Simulation summary

Ba<sub>3</sub>In<sub>5</sub> (P6<sub>3</sub>/mmc), Pb<sub>In</sub> (3-fold site), 1 out of 20 / GGA-PBEsol / substitution energy -0.23 eV
Hf<sub>4</sub>Co<sub>7</sub>Ge<sub>6</sub> (Im-3m), Ir<sub>Co</sub> (6-fold site), 1 out of 14 / optB88-vdW (remark: doubtful: it includes the strain energy of another functional's geometry) / substitution energy -0.59 eV
pyrite platinum dinitride, Sn<sub>Pt</sub>, 1 out of 8 / GGA-PBEsol / substitution energy 0.53 eV
TaW<sub>6</sub>Al (P4/mmm), Ge<sub>Al</sub>, 1 out of 4 / BEEF-vdW (remark: doubtful: it includes the strain energy of another functional's geometry) / substitution energy 0.76 eV
Hf<sub>2</sub>Ge (I4/mcm), W<sub>Ge</sub>, 1 out of 8 / PET-OMAD-S (machine-learned potential) / substitution energy 3.24 eV
TiFe<sub>2</sub>Ir (F-43m), Ru<sub>Ir</sub>, 1 out of 8 / r²SCAN (remark: doubtful) / substitution energy 0.67 eV
PtNi<sub>3</sub>Si<sub>4</sub> (P2<sub>1</sub>/m), Zn<sub>Si</sub> (next to 6 Ni and 2 Si), 1 out of 16 / mBEEF (remark: doubtful: it includes the strain energy of another functional's geometry) / substitution energy 0.33 eV
zircon (ZrSiO<sub>4</sub>), Pd<sub>Si</sub>, 1 out of 6 / GGA-PBEsol (remark: doubtful: two programs disagree under PBEsol) / substitution energy 10.52 eV